Si→C substitution at the coincident-site-lattice interface of C54 TiSi2(001) and two-layer graphene, 1 solute per 0.59 nm², 1:4 surface-cell match, 0.1° rotation, graphene strained -2.8% and -3.4%, a < b < c setting by r²SCAN+rVV10 (remark: not checked against measurements; an idealized interface, with no sites tried inside the graphene) -> segregation energy from its most stable form, off the lattice sites beside an empty Si site, in bulk TiSi2 (negative if bound) (most stable site) -2.20 eV